Simulation summary

r2SCAN molecular dynamics predicts that the recoil ejection of Cl from the surface of α-cristobalite SiO2(101) with 4.9 single silanols per nm², then modified (added HCl: 0.6 per nm²) (kick along the outward normal to the Cl atom, which has 1 Cl-Si bond to the surface and lies 1.59 Å below the highest atom, 1.63 nm² cell at 0 K, one trajectory after a recoil of 6.793 eV) has a magnetic moment within the Cl's atomic spheres (at 101.79 fs) of 0.44 μB.

RPBE//rev-vdW-DF2 predicts that Mo(110) with adsorbed MoO(C2H4)Cl2 (remark: the same calculation in rev-vdW-DF2 missed its lab check) has a formation energy (against Mo(s), CH4(g), HCl(g), H2O(g) and H2(g)) of -0.92 eV.